Calculations on oxygen vacancy with incorporated nitrogen near the interface between amorphous Al$_{2}$O$_{3}$ and the amorphous InGaZnO$_{4}$ beneath it (distance from interface 1 into the amorphous InGaZnO$_{4}$: 2.4 Å) with HISS (remark: one site in one model; a metastable level in HSE06; the glass itself may hold the carrier; includes a wider rearrangement of the stack; the same calculation in HSE06 missed its lab check) yield a defect level (+1/0) above E$_{V}$ of a-InGaZnO$_{4}$ of 2.57 eV. Calculations on an O vacancy with added 2 Cl near the interface of amorphous SiO2 on amorphous InGaZnO4 (0.8 Å into the amorphous InGaZnO4 from interface 1) with r2SCAN meta-GGA (remark: one site in one model; a metastable level in HSE06; includes a wider rearrangement of the stack; its depth differs with its charge; the same calculation in HSE06 missed its lab check) yield a defect level (+2/+1) above E$_{V}$ of a-InGaZnO$_{4}$ of 0.24 eV.